Calculated properties

## Y4CNSe2 [P2/m], B substituting for N, 1 in 4
r2SCAN meta-GGA results
ΔE_sub: 2.92 eV